## normal Si-O bond near the amorphous SiO₂/amorphous InGaZnO₄ interface (model 2), 0.8 Å into the amorphous SiO2 from interface 2, total charge 0, reaction: Si-O + H2O → Si-OH + H-O
HSE results
remark: one path at one site in one model; an end point may not be fully relaxed; more than one step, with one saddle converged; not checked against measurements
energy of the transition state relative to the neutral site alone and H2O in the gas: 1.16 eV

## O vacancy in the interfacial region of orthorhombic Hf₀.₅Zr₀.₅O₂(100) on amorphous SiO₂, 5.0 Å into the amorphous SiO2 from interface 1, total charge 0, reaction: Si-Si + H2O → Si-OH + H-Si
HSE results
remark: one path at one site in one model; may include a change elsewhere in the stack; not checked against measurements
energy of the transition state relative to the neutral site alone and H2O in the gas: 1.18 eV

## regular Ga–O bond near the interface between amorphous InGa₃Zn₂O₈ and amorphous Al₂O₃ on top of it, 0.9 Å into the amorphous InGa3Zn2O8 from interface 2, total charge 0, reaction: Ga-O + H2O → Ga-OH + H-O
HSE results
remark: one path at one site in one model; not checked against measurements
energy of the transition state relative to the neutral site alone and H2O in the gas: 1.14 eV
energy of the final state relative to the neutral site alone and H2O in the gas: 0.31 eV